Computed values

r2SCAN + spin-orbit coupling gives Li2IrCuH6 (P-3m1, trigonal) a SOC-induced valence-band spin splitting of 0.00 meV, a VB spin-splitting coefficient α of 0.00 eV Å, a spin-orbit-induced spin splitting in the conduction band of 0.00 meV and a conduction-band spin-splitting coefficient α of 0.00 eV Å.